Calculations on e⁻ + PCl2(hmds) → PCl2⁻ + hmds (gas-phase DEA) (hmds: bis(trimethylsilyl)amido) with PBE0-D3(BJ)//ωB97X-D3(BJ) (remark: not checked against measurements) yield a thermochemical onset at 0 K of 2.07 eV.
With ωB97M-V//ωB97X-D3(BJ), we obtain for the gas-phase dissociative ionization e⁻ + Sc(tBu)Cl2 → Sc(tBu)Cl⁺ + Cl + 2 e⁻ (remark: not checked against measurements) a thermochemical onset at 0 K of 11.11 eV.
Calculations on the gas-phase dissociative ionization e⁻ + PdCpH → PdH⁺ + Cp + 2 e⁻ with PBE0-D3(BJ)//ωB97X-D3(BJ) (remark: not checked against measurements) yield a thermochemical onset at 0 K of 10.68 eV.
Calculations on the gas-phase ion-pair formation e⁻ + SiEt(NMe2)2 → SiEt(NMe2)⁻ + NMe2⁺ (rearranged) + e⁻ with ωB97M-V//ωB97X-D3(BJ) (remark: not checked against measurements) yield a thermochemical onset at 0 K of 8.07 eV.
Calculations on the gas-phase dissociative ionization e⁻ + SnH3(OSiMe3) → SnH3⁺ + OSiMe3 + 2 e⁻ with CCSD(T)//ωB97X-D3(BJ) (remark: not checked against measurements) yield a thermochemical onset at 0 K of 11.80 eV.
With ωB97M-V//ωB97X-D3(BJ), we obtain for the gas-phase ion-pair formation e⁻ + Ti(NMe2) → Ti⁻ + NMe2⁺ (rearranged) + e⁻ (remark: not checked against measurements; a ground state's spin is unsure) a thermochemical onset at 0 K of 8.38 eV.
Calculations on the gas-phase dissociative ionization e⁻ + YEt2(NH2) → YEt2 + NH2⁺ + 2 e⁻ with ωB97M-V//ωB97X-D3(BJ) (remark: not checked against measurements) yield a thermochemical onset at 0 K of 15.46 eV.
With PBE0-D3(BJ)//ωB97X-D3(BJ), we obtain for e⁻ + ZrCl3(hmds) → ZrCl3⁻ + hmds (gas-phase DEA) (hmds: bis(trimethylsilyl)amido) (remark: not checked against measurements; a ground state's spin is unsure) a thermochemical onset at 0 K of 3.29 eV.
With CCSD(T)//ωB97X-D3(BJ), we obtain for the process TaF5(AsH3)(g) + e⁻ → TaF4(AsH3)(g) + F⁺(g) + 2e⁻ (remark: not checked against measurements) a thermochemical onset at 0 K of 23.53 eV.
Calculations on the gas-phase dissociative electron attachment e⁻ + Ni(allyl)2 → Ni(allyl) + allyl⁻ with CCSD(T)//ωB97X-D3(BJ) (remark: not checked against measurements; some of this molecule's thresholds have a large triples correction) yield a thermochemical onset at 0 K of 3.40 eV.
With ωB97M-V//ωB97X-D3(BJ), we obtain for the gas-phase ion-pair formation e⁻ + Sn(hmds)(OH) → Sn(hmds)⁺ + OH⁻ + e⁻ (hmds: bis(trimethylsilyl)amido) (remark: not checked against measurements) a thermochemical onset at 0 K of 8.03 eV.
Calculations on the gas-phase dissociative electron attachment e⁻ + AsCl2(NEt2) → AsCl(NEt2) + Cl⁻ with CCSD(T)//ωB97X-D3(BJ) (remark: not checked against measurements) yield a thermochemical onset at 0 K of -0.22 eV.
With r²SCAN-D4//ωB97X-D3(BJ), we obtain for the gas-phase dissociative electron attachment e⁻ + AsH(NEt2)2 → AsH(NEt2)⁻ + NEt2 (remark: not checked against measurements) a thermochemical onset at 0 K of 1.05 eV.
Calculations on the gas-phase dissociative ionization e⁻ + NbF5(NHMe2) → NbF5⁺ + HNMe2 + 2 e⁻ with PBE0-D3(BJ)//ωB97X-D3(BJ) (remark: not checked against measurements) yield a thermochemical onset at 0 K of 14.44 eV.
Calculations on the fragmentation of an isolated ZrCl3(NCO) molecule into ZrCl3⁻ and NCO upon electron attachment with CCSD(T)//ωB97X-D3(BJ) (remark: not checked against measurements; a ground state's spin is unsure) yield a thermochemical onset at 0 K of 3.61 eV.
With B2GP-PLYP-D3(BJ)//ωB97X-D3(BJ), we obtain for the gas-phase dissociative electron attachment e⁻ + BH(tBu)2 → BH(tBu) + tBu⁻ (remark: not checked against measurements) a thermochemical onset at 0 K of 4.03 eV.
With ωB97M-V//ωB97X-D3(BJ), we obtain for the gas-phase dissociative electron attachment e⁻ + FeCpMe(CO)2 → FeCp(CO)2 + CH3⁻ (remark: not checked against measurements) a thermochemical onset at 0 K of 1.76 eV.
With r²SCAN-D4//ωB97X-D3(BJ), we obtain for the gas-phase dissociative ionization e⁻ + ScCl2(OSiMe3) → ScCl(OSiMe3)⁺ (rearranged) + Cl + 2 e⁻ (remark: not checked against measurements) a thermochemical onset at 0 K of 11.23 eV.
With r²SCAN-D4//ωB97X-D3(BJ), we obtain for the gas-phase dissociative ionization e⁻ + Ir(iPr-amd)(C2H4) → Ir(C2H4)⁺ + iPr-amd + 2 e⁻ (iPr-amd: N,N'-diisopropylacetamidinato) (remark: not checked against measurements) a thermochemical onset at 0 K of 11.26 eV.
With PBE0-D3(BJ)//ωB97X-D3(BJ), we obtain for the gas-phase dissociative ionization e⁻ + Fe(CO)4(N2) → Fe(CO)4⁺ + N2 + 2 e⁻ (remark: the double hybrid and the other functionals disagree; a ground state's spin is unsure) a thermochemical onset at 0 K of 7.77 eV.
Calculations on the gas-phase dissociative electron attachment e⁻ + MgH(NiPr2) → Mg(NiPr2) + H⁻ with CCSD(T)//ωB97X-D3(BJ) (remark: not checked against measurements) yield a thermochemical onset at 0 K of 2.31 eV.
Calculations on the gas-phase dissociative ionization e⁻ + CoCp(C2Me2)(CO) → CoCp(CO) + MeC≡CMe⁺ + 2 e⁻ (C2Me2: 2-butyne) with ωB97M-V//ωB97X-D3(BJ) (remark: not checked against measurements; the double hybrid and the other functionals disagree) yield a thermochemical onset at 0 K of 9.94 eV.
Calculations on dissociative electron attachment to gas-phase WCl4Br yielding WCl4⁻ + Br with CCSD(T)//ωB97X-D3(BJ) (remark: not checked against measurements; some of this molecule's thresholds have a large triples correction) yield a thermochemical onset at 0 K of -0.15 eV.
Calculations on the gas-phase dissociative ionization e⁻ + Mo(vtms)(CO)4 → Mo(vtms)(CO)3⁺ + CO + 2 e⁻ (vtms: vinyltrimethylsilane) with r²SCAN-D4//ωB97X-D3(BJ) (remark: not checked against measurements; a structure keeps a stray imaginary mode) yield a thermochemical onset at 0 K of 8.67 eV.
With r²SCAN-D4//ωB97X-D3(BJ), we obtain for the gas-phase dissociative ionization e⁻ + SbCl2(NiPr2) → SbCl2⁺ + NiPr2 + 2 e⁻ (remark: not checked against measurements) a thermochemical onset at 0 K of 10.49 eV.
With PBE0-D3(BJ)//ωB97X-D3(BJ), we obtain for the gas-phase dissociative ionization e⁻ + YCp2(SiH3) → YCp(SiH3) + Cp⁺ + 2 e⁻ (remark: not checked against measurements) a thermochemical onset at 0 K of 12.87 eV.
With r²SCAN-D4//ωB97X-D3(BJ), we obtain for the gas-phase dissociative ionization e⁻ + TiCl3(dmp) → TiCl2(dmp)⁺ + Cl + 2 e⁻ (dmp: 3-dimethylaminopropyl) (remark: not checked against measurements) a thermochemical onset at 0 K of 10.14 eV.
Calculations on the gas-phase dissociative ionization e⁻ + SnH3(hmds) → SnH2(hmds) + H⁺ + 2 e⁻ (hmds: bis(trimethylsilyl)amido) with B2GP-PLYP-D3(BJ)//ωB97X-D3(BJ) (remark: not checked against measurements) yield a thermochemical onset at 0 K of 16.63 eV.
Calculations on the gas-phase ion-pair formation e⁻ + V(NtBu)H3 → VH3⁻ + NtBu⁺ (rearranged) + e⁻ with PBE0-D3(BJ)//ωB97X-D3(BJ) (remark: not checked against measurements; the double hybrid and the other functionals disagree) yield a thermochemical onset at 0 K of 8.37 eV.
Calculations on the gas-phase dissociative electron attachment e⁻ + Mg(OH)(hfac) → Mg(OH)⁻ + hfac (hfac: hexafluoroacetylacetonato) with ωB97M-V//ωB97X-D3(BJ) (remark: not checked against measurements) yield a thermochemical onset at 0 K of 4.22 eV.
With PBE0-D3(BJ)//ωB97X-D3(BJ), we obtain for the gas-phase dissociative electron attachment e⁻ + NbCl4(OiPr) → NbCl3(OiPr) + Cl⁻ (remark: not checked against measurements) a thermochemical onset at 0 K of -0.31 eV.
With r²SCAN-D4//ωB97X-D3(BJ), we obtain for the gas-phase dissociative electron attachment e⁻ + Sc(OH)(OEt)2 → Sc(OEt)2⁻ + OH (remark: not checked against measurements) a thermochemical onset at 0 K of 4.76 eV.